We ran ωB97M-V/SMD//B3LYP-D4 on cleavage of the Si–C bond in Si(OH)$_3$-CH$_3$, a molecular model of low-k organosilicate glass, by aqueous HF (2 further explicit waters, etchant at 1 mol/L, a second alternative to the lowest path found, dissociative path) (remark: this method missed its lab check; rough, as a constrained structure stands in for a saddle) and found that its ΔG‡(25 °C, largest rise from reactants or any earlier minimum) is 188.3 kJ mol⁻¹.

We ran r²SCAN + Kubo-Greenwood on PBEsol geometries on randomly located nitrogen interstitial defects (N_i) in IrAl (Pm$\bar{3}$m) (11.8 per 100 lattice sites, begun on the site that a learned potential chose, atoms at rest, averaged over directions) (remark: not checked against measurements; spin-orbit coupling, which is left out, would probably raise it; the interstitials may not be on their most stable site; another site could change it twofold or more; many interstitials left their starting site) and found that its residual (zero-temperature) resistivity is 207 micro-ohm cm and its residual electrical resistivity normalized by defect concentration is 18 μΩ cm per % of sites.